Relaxed structures from a DFT study of the step HfCl4 → HfCl3* + Cl* on bare Pt(111)

They can include metastable forms, forms that only their symmetry keeps from distorting, and reference structures, such as a clean host or a free molecule. Many lattices were held, and may come from another functional. Learned potentials proposed many of the starting structures, and made any amorphous part.

A slab (4 Cl, 1 Hf and 64 Pt atoms), relaxed in r2SCAN+rVV10 with the first 32 atoms held:
69
Lattice="11.1024 0 0 -5.5512 9.615 0 0 0 20" pbc="T T F"
Pt 0 1.603 4.75
Pt 2.776 1.603 4.75
Pt 5.551 1.603 4.75
Pt 8.327 1.603 4.75
Pt -1.388 4.006 4.75
Pt 1.388 4.006 4.75
Pt 4.163 4.006 4.75
Pt 6.939 4.006 4.75
Pt -2.776 6.41 4.75
Pt 0 6.41 4.75
Pt 2.776 6.41 4.75
Pt 5.551 6.41 4.75
Pt -4.163 8.814 4.75
Pt -1.388 8.814 4.75
Pt 1.388 8.814 4.75
Pt 4.163 8.814 4.75
Pt 1.388 0.801 7.016
Pt 4.163 0.801 7.016
Pt 6.939 0.801 7.016
Pt 9.715 0.801 7.016
Pt 0 3.205 7.016
Pt 2.776 3.205 7.016
Pt 5.551 3.205 7.016
Pt 8.327 3.205 7.016
Pt -1.388 5.609 7.016
Pt 1.388 5.609 7.016
Pt 4.163 5.609 7.016
Pt 6.939 5.609 7.016
Pt -2.776 8.012 7.016
Pt 0 8.012 7.016
Pt 2.776 8.012 7.016
Pt 5.551 8.012 7.016
Pt 5.55 0.022 9.313
Pt 8.325 0.009 9.292
Pt -1.386 2.405 9.278
Pt 1.387 2.418 9.28
Pt 4.169 2.399 9.279
Pt 6.949 2.394 9.302
Pt 0.015 4.807 9.281
Pt 2.785 4.779 9.324
Pt 5.54 4.796 9.272
Pt 8.301 4.792 9.289
Pt -4.16 7.207 9.26
Pt -1.376 7.199 9.264
Pt 1.383 7.206 9.265
Pt 4.144 7.203 9.259
Pt -2.773 9.61 9.265
Pt 5.552 9.61 9.256
Pt 2.752 1.569 11.548
Pt 5.545 6.438 11.528
Pt 5.546 1.472 11.576
Pt 0.028 1.571 11.576
Pt 8.372 1.569 11.627
Pt -1.362 4.042 11.583
Pt 4.038 4.056 11.573
Pt 7.033 4.071 11.554
Pt -2.755 6.44 11.57
Pt 0.001 6.413 11.599
Pt 2.741 6.426 11.586
Pt -4.168 8.806 11.569
Pt -1.41 8.765 11.578
Pt 1.403 8.757 11.579
Pt 4.185 8.795 11.56
Pt 1.337 3.998 11.727
Cl 5.526 3.199 13.324
Hf -0.176 3.098 13.863
Cl 8.87 1.828 14.207
Cl 1.521 1.949 14.978
Cl -0.509 5.081 15.038

A slab (4 Cl, 1 Hf and 64 Pt atoms), relaxed in rev-vdW-DF2 with the first 32 atoms held:
69
Lattice="11.1024 0 0 -5.5512 9.615 0 0 0 20" pbc="T T F"
Pt 0 1.603 4.75
Pt 2.776 1.603 4.75
Pt 5.551 1.603 4.75
Pt 8.327 1.603 4.75
Pt -1.388 4.006 4.75
Pt 1.388 4.006 4.75
Pt 4.163 4.006 4.75
Pt 6.939 4.006 4.75
Pt -2.776 6.41 4.75
Pt 0 6.41 4.75
Pt 2.776 6.41 4.75
Pt 5.551 6.41 4.75
Pt -4.163 8.814 4.75
Pt -1.388 8.814 4.75
Pt 1.388 8.814 4.75
Pt 4.163 8.814 4.75
Pt 1.388 0.801 7.016
Pt 4.163 0.801 7.016
Pt 6.939 0.801 7.016
Pt 9.715 0.801 7.016
Pt 0 3.205 7.016
Pt 2.776 3.205 7.016
Pt 5.551 3.205 7.016
Pt 8.327 3.205 7.016
Pt -1.388 5.609 7.016
Pt 1.388 5.609 7.016
Pt 4.163 5.609 7.016
Pt 6.939 5.609 7.016
Pt -2.776 8.012 7.016
Pt 0 8.012 7.016
Pt 2.776 8.012 7.016
Pt 5.551 8.012 7.016
Pt 5.55 0.019 9.331
Pt 8.325 0.006 9.308
Pt -1.387 2.404 9.295
Pt 1.386 2.415 9.298
Pt 4.166 2.4 9.296
Pt 6.947 2.396 9.314
Pt 0.011 4.806 9.3
Pt 2.784 4.785 9.338
Pt 5.543 4.799 9.289
Pt 8.306 4.796 9.306
Pt -4.161 7.208 9.281
Pt -1.38 7.202 9.286
Pt 1.384 7.207 9.287
Pt 4.148 7.206 9.281
Pt -2.775 9.61 9.286
Pt 5.551 9.608 9.277
Pt 5.546 1.494 11.609
Pt 0.019 1.574 11.609
Pt 2.753 1.573 11.585
Pt -1.37 4.032 11.62
Pt 4.058 4.049 11.606
Pt 7.018 4.059 11.587
Pt -2.761 6.434 11.607
Pt -0.002 6.414 11.626
Pt 2.747 6.425 11.619
Pt 5.544 6.435 11.567
Pt -4.171 8.807 11.602
Pt -1.409 8.774 11.613
Pt 1.401 8.769 11.614
Pt 4.178 8.801 11.597
Pt 8.363 1.577 11.651
Pt 1.344 4 11.741
Cl 5.519 3.193 13.41
Hf -0.13 3.114 13.917
Cl 8.918 1.868 14.305
Cl 1.587 1.932 14.984
Cl -0.385 5.128 15.072

A slab (4 Cl, 1 Hf and 64 Pt atoms), relaxed in PBEsol with the first 32 atoms held:
69
Lattice="11.1024 0 0 -5.5512 9.615 0 0 0 20" pbc="T T F"
Pt 0 1.603 4.75
Pt 2.776 1.603 4.75
Pt 5.551 1.603 4.75
Pt 8.327 1.603 4.75
Pt -1.388 4.006 4.75
Pt 1.388 4.006 4.75
Pt 4.163 4.006 4.75
Pt 6.939 4.006 4.75
Pt -2.776 6.41 4.75
Pt 0 6.41 4.75
Pt 2.776 6.41 4.75
Pt 5.551 6.41 4.75
Pt -4.163 8.814 4.75
Pt -1.388 8.814 4.75
Pt 1.388 8.814 4.75
Pt 4.163 8.814 4.75
Pt 1.388 0.801 7.016
Pt 4.163 0.801 7.016
Pt 6.939 0.801 7.016
Pt 9.715 0.801 7.016
Pt 0 3.205 7.016
Pt 2.776 3.205 7.016
Pt 5.551 3.205 7.016
Pt 8.327 3.205 7.016
Pt -1.388 5.609 7.016
Pt 1.388 5.609 7.016
Pt 4.163 5.609 7.016
Pt 6.939 5.609 7.016
Pt -2.776 8.012 7.016
Pt 0 8.012 7.016
Pt 2.776 8.012 7.016
Pt 5.551 8.012 7.016
Pt 5.539 4.794 9.249
Pt -1.378 7.199 9.236
Pt 1.384 7.207 9.237
Pt 4.145 7.203 9.233
Pt 6.94 7.206 9.233
Pt -2.774 9.611 9.239
Pt 5.551 9.608 9.229
Pt 5.55 0.017 9.28
Pt 8.326 0.014 9.271
Pt -1.389 2.404 9.255
Pt 1.388 2.417 9.254
Pt 4.169 2.4 9.257
Pt 6.95 2.393 9.283
Pt 0.014 4.804 9.253
Pt 2.778 4.782 9.291
Pt 8.302 4.794 9.26
Pt 5.545 1.475 11.527
Pt 0.032 1.567 11.515
Pt 2.752 1.567 11.498
Pt -1.367 4.045 11.523
Pt 4.041 4.054 11.525
Pt 7.025 4.07 11.507
Pt -2.758 6.438 11.509
Pt 0 6.413 11.535
Pt 2.742 6.422 11.523
Pt 5.544 6.437 11.476
Pt -4.168 8.802 11.508
Pt -1.408 8.767 11.516
Pt 1.401 8.758 11.517
Pt 4.185 8.789 11.501
Pt 8.378 1.567 11.597
Pt 1.335 3.996 11.66
Cl 5.529 3.198 13.236
Hf -0.176 3.089 13.796
Cl 8.841 1.824 14.061
Cl 1.433 1.88 14.958
Cl -0.52 5.017 15.039
